Calculations on the band of the Si-O stretch of OH bonded to Si (mixed with the motion of the slab's own bonds; the lower in wavenumber of 2 such; 2 modes per cell) at the reacting site after the step O-H* + SiMe3(NEt2) → O-SiMe2(NEt2)* + CH4 on Q³ α-cristobalite SiO2(101) surface (4.9 SiOH nm⁻²) (cell area 1.6 nm²) with DFT (PBEsol) (remark: the product may have lower forms) yield an average length of the stretching bonds of 1.639 Å.